When Cu2SnF8 (C2/m, monoclinic) is calculated with r2SCAN, the mean on site force constant (Cu) is 219 N/m, the mean on site force constant (Sn) is 540 N/m and the mean on site force constant (F) is 133 N/m.

When Cs2LiNbS4 (P-1) is calculated with r2SCAN+rVV10, the mean on site force constant (Cs) is 28 N/m, the mean on site force constant (Li) is 42 N/m, the mean on site force constant (Nb) is 428 N/m and the mean on site force constant (S) is 122 N/m.

When Sr2ZrSnO6 (P2_1/c, monoclinic) is calculated with r2SCAN, the mean on site force constant (Sr) is 105 N/m, the mean on site force constant (Zr) is 375 N/m, the mean on site force constant (Sn) is 435 N/m and the mean on site force constant (O) is 180 N/m.

We ran r2SCAN+rVV10 on strontium hydride iodide (P4/nmm, tetragonal) and found that its mean on site force constant (Sr) is 76 N/m, its mean on site force constant (H) is 42 N/m and its mean on site force constant (I) is 47 N/m.

We ran r2SCAN+rVV10 on scandium sesquitelluride (Fddd, orthorhombic) and found that its mean on site force constant (Sc) is 95 N/m and its mean on site force constant (Te) is 92 N/m.

When Y3BiO7 (P-1, triclinic) is calculated with r2SCAN, the mean on site force constant (Y) is 214 N/m, the mean on site force constant (Bi) is 490 N/m and the mean on site force constant (O) is 175 N/m.

We ran r2SCAN on Co13Pt3 (P-6m2) and found that its mean on site force constant (Co) is 132 N/m and its mean on site force constant (Pt) is 216 N/m.

We ran r2SCAN on ZnAlCr4S8 (F-43m, cubic) and found that its mean on site force constant (Zn) is 100 N/m, its mean on site force constant (Al) is 163 N/m, its mean on site force constant (Cr) is 180 N/m and its mean on site force constant (S) is 147 N/m.

When Zn3Ti2O7 (Cmc2_1, orthorhombic) is calculated with r2SCAN, the mean on site force constant (Zn) is 141 N/m, the mean on site force constant (Ti) is 299 N/m and the mean on site force constant (O) is 196 N/m.

We ran r2SCAN on cristobalite-type boron arsenate and found that its mean on site force constant (B) is 474 N/m, its mean on site force constant (As) is 820 N/m and its mean on site force constant (O) is 366 N/m.

When BaSr3S4 (Cmmm, orthorhombic) is calculated with r2SCAN+rVV10, the mean on site force constant (Ba) is 93 N/m, the mean on site force constant (Sr) is 79 N/m and the mean on site force constant (S) is 76 N/m.

We ran r2SCAN on HfMn6Ge6 (P6/mmm, hexagonal) and found that its mean on site force constant (Hf) is 137 N/m, its mean on site force constant (Mn) is 195 N/m and its mean on site force constant (Ge) is 143 N/m.

When IrO2F (Cc) is calculated with r2SCAN, the mean on site force constant (Ir) is 645 N/m, the mean on site force constant (O) is 260 N/m and the mean on site force constant (F) is 140 N/m.

We ran r2SCAN on InGaWO6 (P-31c, trigonal) and found that its mean on site force constant (In) is 210 N/m, its mean on site force constant (Ga) is 269 N/m, its mean on site force constant (W) is 586 N/m and its mean on site force constant (O) is 236 N/m.

We ran r2SCAN on potassium yttrium polyphosphate (C2/c, monoclinic) and found that its mean on site force constant (K) is 32 N/m, its mean on site force constant (Y) is 214 N/m, its mean on site force constant (P) is 1038 N/m and its mean on site force constant (O) is 390 N/m.

We ran r2SCAN on TiW (P2_1/m, monoclinic) and found that its mean on site force constant (Ti) is 132 N/m and its mean on site force constant (W) is 209 N/m.

When BaPtSbO6 (P312, trigonal) is calculated with r2SCAN, the mean on site force constant (Ba) is 73 N/m, the mean on site force constant (Pt) is 686 N/m, the mean on site force constant (Sb) is 475 N/m and the mean on site force constant (O) is 208 N/m.

We ran r2SCAN on NaVSe2 (R-3m) and found that its mean on site force constant (Na) is 34 N/m, its mean on site force constant (V) is 105 N/m and its mean on site force constant (Se) is 100 N/m.

We ran r2SCAN+rVV10 on SbPoCl (P6_3mc, hexagonal) and found that its mean on site force constant (Sb) is 93 N/m, its mean on site force constant (Po) is 95 N/m and its mean on site force constant (Cl) is 25 N/m.

When NiAs-type titanium monoarsenide is calculated with r2SCAN, the mean on site force constant (Ti) is 138 N/m and the mean on site force constant (As) is 166 N/m.

We ran r2SCAN on spinel CdIn2O4 (Fd-3m) and found that its mean on site force constant (Cd) is 137 N/m, its mean on site force constant (In) is 270 N/m and its mean on site force constant (O) is 178 N/m.

We ran r2SCAN+U on CoMnCrO4 (P4_122, tetragonal) and found that its mean on site force constant (Co) is 454 N/m, its mean on site force constant (Mn) is 185 N/m, its mean on site force constant (Cr) is 365 N/m and its mean on site force constant (O) is 242 N/m.

When Sr3Ga2P4 (C2/c) is calculated with r2SCAN, the mean on site force constant (Sr) is 72 N/m, the mean on site force constant (Ga) is 132 N/m and the mean on site force constant (P) is 121 N/m.

When Mg2AlCr3S8 (R-3m, rhombohedral) is calculated with r2SCAN, the mean on site force constant (Mg) is 116 N/m, the mean on site force constant (Al) is 136 N/m, the mean on site force constant (Cr) is 194 N/m and the mean on site force constant (S) is 149 N/m.